First-principles data

r2SCAN+rVV10 gives amorphous In52Zn36Sn12 oxide (remark: a learned potential made the glass; this method failed its lab check; its conductivities tend to be low) a vibrational thermal conductivity at 600 K in the Allen–Feldman model of 0.894 W/mK. r2SCAN+rVV10 predicts that S58Ge22In14Se6 glass (remark: a learned potential made the glass; this method failed its lab check; its conductivities tend to be low) has a vibrational thermal conductivity at 100 K in the Allen–Feldman model of 0.171 W/mK, a vibrational thermal conductivity at 150 K in the Allen–Feldman model of 0.192 W/mK, a vibrational thermal conductivity at 200 K in the Allen–Feldman model of 0.203 W/mK, a vibrational thermal conductivity at 250 K in the Allen–Feldman model of 0.209 W/mK, a vibrational thermal conductivity at 400 K in the Allen–Feldman model of 0.217 W/mK and a vibrational thermal conductivity at 500 K in the Allen–Feldman model of 0.219 W/mK. r2SCAN+rVV10 gives ZrO2-doped Ta2O5 glass (23 mol% ZrO2) (remark: a learned potential made the glass; this method failed its lab check; its conductivities tend to be low) a vibrational thermal conductivity at 100 K in the Allen–Feldman model of 0.363 W/mK, a vibrational thermal conductivity at 150 K in the Allen–Feldman model of 0.487 W/mK, a vibrational thermal conductivity at 200 K in the Allen–Feldman model of 0.577 W/mK, a vibrational thermal conductivity at 250 K in the Allen–Feldman model of 0.643 W/mK, a vibrational thermal conductivity at 400 K in the Allen–Feldman model of 0.759 W/mK and a vibrational thermal conductivity at 500 K in the Allen–Feldman model of 0.799 W/mK. r2SCAN+rVV10 predicts that Al0.55Si0.45O1.05N0.45 glass (remark: a learned potential made the glass; this method failed its lab check; its conductivities tend to be low) has a vibrational thermal conductivity at 100 K in the Allen–Feldman model of 0.499 W/mK, a vibrational thermal conductivity at 150 K in the Allen–Feldman model of 0.780 W/mK, a vibrational thermal conductivity at 200 K in the Allen–Feldman model of 0.992 W/mK, a vibrational thermal conductivity at 250 K in the Allen–Feldman model of 1.15 W/mK, a vibrational thermal conductivity at 400 K in the Allen–Feldman model of 1.42 W/mK and a vibrational thermal conductivity at 500 K in the Allen–Feldman model of 1.51 W/mK.